DFT results

With r2SCAN meta-GGA, we obtain for titanium at the niobium position in intermetallic NbCuIn₂ (P4/mmm) (site fraction 1/8) a substitution energy of -0.54 eV.
With vdW-DF-cx, we obtain for ScInCr₂O₈ (scandium indium chromium oxide) (P3̄m1) (remark: doubtful: it includes the strain energy of another functional's geometry) a formation energy of -2.22 eV per atom.